We ran r2SCAN+rVV10 on Ba4Ga2Te2S5 in P4/mbm, tetragonal and found that its vibrational free energy (50 K) is 27 meV/atom, its vibrational free energy (100 K) is 22 meV/atom, its vibrational free energy (200 K) is -2 meV/atom, its vibrational free energy (298 K) is -36 meV/atom, its vibrational free energy (600 K) is -184 meV/atom and its vibrational free energy (1000 K) is -439 meV/atom.